{"compound": "4H-carborundum", "space_group": "No. 186", "system": "substitutional Cu impurity at the C site, 4H phase, k-type C position, uncharged, 3 unpaired e⁻, defect conc. 1E20/cm3", "method": "PBEsol (partly with r²SCAN force constants) + T-matrix and Boltzmann transport", "remark": "the same calculation in r2SCAN missed its lab check; leaves out scattering by the defect's spin or reorientation; from a small supercell, whose images affect the defect strongly", "lattice thermal conductivity perpendicular to the c axis at 300 K [W/(m·K)]": 163, "lattice thermal conductivity along the c axis at 300 K [W/(m·K)]": 146}